crystal; space group; case; functional; remark; result
intermetallic CdAl4; R-3m; neutral cadmium monovacancy, 35-atom cell, Cd-rich growth conditions; r2SCAN meta-GGA; doubtful: it includes the strain energy of another functional's geometry; formation energy -0.14 eV
C49-TiSi2; -; (001) surface, 8.9 Å thick film; DFT (PBE); -; surface energy 1.60 J/m2
tin lead oxide (SnPbO2); P4mm; -; PBE+D3(BJ); -; bulk modulus 38 GPa
niobium tin sulfide (NbSnS4); -; atomically thin sheet; DFT (PBE); -; density of states within about 0.4 eV of the Fermi level 0.344 states/eV per atom
ordered PbZr0.5Ti0.5O3; P4mm; niobium dopant on a zirconium site, 1/4 substitution; DFT (PBEsol); -; substitution energy 2.02 eV
intermetallic PdCd3; Pm-3m; -; DFT (PBEsol); doubtful; density of states within about 0.2 eV of the Fermi level 0.308 states/eV per atom
barium manganese arsenide (BaMn2As2); I4/mmm; -; DFT (PBE); not the ground state; volume 20.6 Å³/atom
chalcopyrite AgGaS2; I-42d; (110) surface, 4.0 Å thick film; DFT (PBEsol); -; surface energy 0.37 J/m2
intermetallic Mg5Pb; P-62m; (10-10) surface, 4.8 Å thick film; DFT-LDA; -; work function 3.65 eV
K2TaNbO6; C2; N substituting for O (site 1 of 5), 1 in 18; DFT (PBE); -; "net spin moment of the cell 1 μB; largest spin moment on one atom 0.242 μB"
WGeSi; C2/m; (100) surface, 12.4 Å thick film; revPBE; doubtful: it includes the strain energy of another functional's geometry; surface energy 1.75 J/m2
intermetallic WRu; Amm2; -; DFT (PBEsol); doubtful: the average over energy may be far from the value at the Fermi level itself, and can even change the other way; density of states within about 0.4 eV of the Fermi level 0.779 states/eV per atom
Be2Zn3SeSTe3; Pm; -; DFT (PBEsol); doubtful: it includes the strain energy of another functional's geometry; energy of mixing from Be2Zn3Se2Te3 and Be2Zn3S2Te3 in the Cm structure 0.536 meV/atom
ordered In0.2Ga0.4Al0.4Sb; Cm; neutral antimony antisite on the gallium site (site 1 of 2), 30 atoms per supercell; DFT (PBEsol); -; computed gap between filled and empty levels 0.000 eV
zirconium titanium carbide (Zr2TiC3); Immm; -; RPBE; -; density of states within about 0.4 eV of the Fermi level 0.167 states/eV per atom
indium gallium telluride (InGa5Te6); Cm; -; r2SCAN+D3(BJ); -; "computed widest gap near the Fermi level 1.025 eV; computed gap between filled and empty levels 1.025 eV"
Cs4SnTe3S; R3m; -; PET-OMAD-S (machine-learned potential); -; volume 45.5 Å³/atom
InGaAl2P2N2; Pm; -; MACE-MPA-0 (machine-learned potential); -; "shear modulus (Hill average) 39.06 GPa; Young's modulus (Hill average) 104.0 GPa; highest zone-centre vibration of the computed cell 526.6 cm⁻¹; energy of mixing from InGaAl2N4 and InGaAl2P4 in the Pm structure 157.2 meV/atom; Poisson's ratio (Hill average) 0.331; Vickers hardness (empirical estimate) 5.898 GPa"
ordered Sn0.25Si0.25Ge0.5; Pm; carbon dopant on a germanium site (site 2 of 6), 1/12 substitution; DFT (PBE); -; density of states within about 0.4 eV of the Fermi level 0.093 states/eV per atom
wurtzite InN; P63mc; (10-10) surface, 15.3 Å thick film; DFT (PBEsol); -; "mean distance to the nearest neighbour 2.118 Å; distance between the film's outermost nuclei 13.30 Å; shortest distance between two atoms 2.039 Å"
CaCH2O3Cl; C2/m; magnesium dopant on a calcium site, 1/4 substitution; r2SCAN meta-GGA; -; "lattice constant a 9.635 Å; lattice constant b 7.336 Å; lattice constant c 6.811 Å; mean distance from the doped site to its 6 nearest neighbours 2.329 Å; change in volume per atom -3.322 %"
nickel silicide (NiSi); Pmmn; aluminum dopant on a silicon site, doped with 25% aluminum; DFT (PBEsol); -; "lattice constant a 2.931 Å; lattice constant b 3.290 Å; lattice constant c 4.765 Å; mean distance from the doped site to its 6 nearest neighbours 2.399 Å; change in volume per atom 1.623 %"
TlTaS3; Pnma; (010) surface, 3.5 Å film; DFT (PBE); -; "mean distance to the nearest neighbour 2.408 Å; distance between the film's outermost nuclei 2.764 Å; shortest distance between two atoms 2.234 Å"
intermetallic AgCu; P4/nmm; (001) surface, 14.3 Å thick film; PET-OMat-S (machine-learned potential); -; surface energy 0.87 J/m2